crystal  case  functional  remark  electron affinity from the bulk CBM, averaged over both surfaces [eV]
freestanding (010)-oriented HfO$_{2}$ thin film 6 cation layers thick, cut from the ferroelectric orthorhombic Pca2_1 phase  polar axis c, with 1 × (3 O replaced by 2 N) on each face per 26 Å² cell  r2SCAN+rVV10  not checked against measurements; the k-mesh can miss a band edge  2.56